DFT results

HfTa4VC4 in P2/m, neutral Ta vacancy (site 1 of 2), 30-atom cell by r2SCAN -> density of states within about 0.4 eV of the Fermi level 0.361 states/eV per atom
SrMgPdAg in R3m by r2SCAN -> density of states within about 0.4 eV of the Fermi level 0.363 states/eV per atom